Calculated properties

Crystal; Case; Method; Remark; Result
clean Al(111) surface after addition of 21.8 F/nm²; recoil ejection of AlF from the surface, AlF kicked as a unit along the outward surface normal, shared ligands included, 3 Al-Al, 5 Al-F and 1 F-Al surface bonds, Al 1.01 Å below the topmost atom, 0.83 nm² supercell, T = 0 K, one 12.74 eV recoil trajectory, fragment taken as the kicked atoms with whatever ligands clung to them, less any lost; r2SCAN molecular dynamics; -; "kinetic energy of the departing fragment along the normal (at 85.7 fs) 1.25 eV; kinetic energy of the departing fragment along the normal (at 111.96 fs) 0.71 eV; kinetic energy of the departing fragment along the normal (at 137.9 fs) 1.23 eV; kinetic energy of the departing fragment along the normal (at 163.4 fs) 0.73 eV; kinetic energy of the departing fragment along the normal (at 187.22 fs) 0.55 eV"
initially bare Mo(110), then modified (added N: 4.8 per nm²); recoil ejection of MoN from the surface, kick along the outward normal to the group MoN as a whole with ligands that it shared with its neighbours, which has 10 Mo-Mo, 1 Mo-N and 2 N-Mo bonds to the surface and whose Mo lies 0.94 Å below the highest atom, 0.84 nm² cell at 0 K, one trajectory after a recoil of 10.92 eV, the departing fragment being the kicked atoms with any ligands that hung on them, less any that have broken away; r2SCAN molecular dynamics; -; "kinetic energy of the departing fragment along the normal (at 143.53 fs) 1.12 eV; kinetic energy of the departing fragment along the normal (at 191.17 fs) 0.45 eV"
reconstructed OH-terminated amorphous Al2O3 after substitution of OH by F at an areal density of 5.4 nm⁻²; recoil ejection of AlF from the surface, 21.57 eV recoil along the outward surface normal applied to AlF as a unit, bridging ligands included, 3 Al-O and 1 F-Al surface bonds, Al 2.24 Å beneath the topmost atom, 1.11 nm² supercell, T = 0 K, single MD trajectory, fragment taken as the kicked atoms with any ligands carried along, less any that detached; r2SCAN molecular dynamics; a learned potential made the glass; "kinetic energy of the departing fragment along the normal (at 52.05 fs) 2.32 eV; kinetic energy of the departing fragment along the normal (at 75.19 fs) 0.79 eV"
(-111) surface of monoclinic HfO2, originally clean, then F-substituted (O replaced by 2 F, 3.1 per nm²); recoil ejection of HfF from the surface, 16.55 eV recoil along the outward surface normal applied to HfF as a unit, bridging ligands included, 4 Hf-O, 2 Hf-F and 1 F-Hf surface bonds, Hf 1.78 Å beneath the topmost atom, 1.31 nm² supercell, T = 0 K, single MD trajectory, fragment taken as the kicked atoms with any ligands carried along, less any that detached; r2SCAN molecular dynamics; may be off, as the trajectory didn't conserve energy well; "kinetic energy of the departing fragment along the normal (at 150.43 fs) 1.42 eV; kinetic energy of the departing fragment along the normal (at 206.83 fs) 0.52 eV; kinetic energy of the departing fragment along the normal (at 281.67 fs) 0.31 eV"